Compound; Symmetry; Method; Result; measured
Ca3Mo2O7; Cmc21; PBEsol+U, on the structure from r²SCAN; optical permittivity ε_opt 5.84; -
o-HfO2; Pca21; DFT-r2SCAN; "optical permittivity ε_opt 4.70; lowest zone-centre optical mode frequency 122 cm-1; highest Γ-point phonon frequency including LO–TO splitting 789 cm-1"; HfO2 (phase not stated): electronic permittivity 4 (refractive index squared)
BiTaO4; Pnna; DFT-r2SCAN; "optical permittivity ε_opt 5.35; lowest zone-centre optical mode frequency 29 cm-1; highest Γ-point phonon frequency including LO–TO splitting 902 cm-1"; -
Zr3SiO8; I-42m; DFT-r2SCAN; "optical permittivity ε_opt 4.62; lowest zone-centre optical mode frequency 131 cm-1; highest Γ-point phonon frequency including LO–TO splitting 926 cm-1"; -
Sm2Ti2O7 (samarium titanium oxide); Fd-3m; DFT-PBEsol; "optical permittivity ε_opt 6.09; lowest zone-centre optical mode frequency -40 cm-1; highest Γ-point phonon frequency including LO–TO splitting 746 cm-1"; -
TlHPO3; P21/c; DFT-HSE06; "optical permittivity ε_opt 2.91; lowest zone-centre optical mode frequency 20 cm-1; highest Γ-point phonon frequency including LO–TO splitting 2936 cm-1"; -
Ca2Ga2GeO7; P21; DFT-r2SCAN; "optical permittivity ε_opt 3.15; lowest zone-centre optical mode frequency 28 cm-1; highest Γ-point phonon frequency including LO–TO splitting 849 cm-1"; -
Sr2LaBiO6 (strontium lanthanum bismuth oxide); P21/c; DFT-r2SCAN; "optical permittivity ε_opt 4.25; lowest zone-centre optical mode frequency 70 cm-1; highest Γ-point phonon frequency including LO–TO splitting 623 cm-1"; -
Sr2LaSbO6; P21/c; DFT-HSE06; "optical permittivity ε_opt 3.61; lowest zone-centre optical mode frequency 81 cm-1; highest Γ-point phonon frequency including LO–TO splitting 713 cm-1"; -
Y2SiO5; C2/c; DFT-HSE06; "optical permittivity ε_opt 3.03; lowest zone-centre optical mode frequency 89 cm-1; highest Γ-point phonon frequency including LO–TO splitting 1037 cm-1"; -
MgHgZn2Se4; I-42m; DFT-r2SCAN; optical permittivity ε_opt 6.50; -
NiGe(BO3)2; R-3; HSE06, on the structure from r²SCAN+U; optical permittivity ε_opt 3.46; -